DFT results

monoclinic Se8 Sn2 W1 Zr1 in #12 by PET-MAD-S 1.6 (machine-learned potential) -> volume 26.7 Å³/atom
rhombohedral As2 Ga5 N3 in #160, +2% (101̄0) biaxial strain by r2SCAN+D3(BJ)-ATM -> volume 15.7 Å³/atom
RhNiMgIn in Pmmm by hybrid DFT (HSE06) -> volume 15.0 Å³/atom
orthorhombic Ba1 N3 Re1 in #63 by SevenNet-l3i5 (machine-learned potential) -> volume 16.6 Å³/atom
HfPbO4 in I41md by PET-MAD-S 1.6 (machine-learned potential) -> volume 13.3 Å³/atom
tetragonal B1 Hf5 N4 in #87, at 6 GPa by AM05 -> volume 11.5 Å³/atom
triclinic Al1 Cu2 In1 S3 Se1 in #1 by r2SCAN+D3(BJ)-ATM -> volume 20.3 Å³/atom
V5Ge in Cmmm, at 15 GPa by hybrid DFT (HSE06) -> volume 12.3 Å³/atom
hexagonal Sn1 Ta1 in #191 by DFT (r2SCAN) -> volume 23.0 Å³/atom
tetragonal Cu1 Ru1 Zr4 in #123 by DFT (r2SCAN) -> volume 19.3 Å³/atom
Sr2PtCoSi2 in P-4m2 by DFT (r2SCAN) -> volume 23.9 Å³/atom
ZrTiCu2Si4 in P4mm by vdW-DF3-opt2 -> volume 14.5 Å³/atom